1. ZnO (P63mc) with Re on 2.78% of the Zn sites (1.2×10²¹ cm⁻³), periodic array of neutral dopants, at the undoped r2SCAN lattice, third-lowest competing form, site symmetry 3m: DFT (r2SCAN) (remark: not checked against measurements) energy relative to the preferred form with site symmetry 1 0.33 eV, mean nearest-neighbor distance of Re 2.120 Å, shortest nearest-neighbor distance of Re 2.001 Å, longest nearest-neighbor distance of Re 2.160 Å, displacement of Re from the lattice site 0.34 Å, magnetic moment per dopant 4.74 μB